Computed values

Task: estimate the HSE06 hybrid DFT result for monoclinic CaSr₂BaTe₄ (No. 10).
Answer: calculated smallest direct gap 2.377 eV

Task: estimate the HSE06 hybrid DFT result for rhombohedral Ga₄CdP₄Se (No. 160).
Answer: calculated smallest direct gap 2.171 eV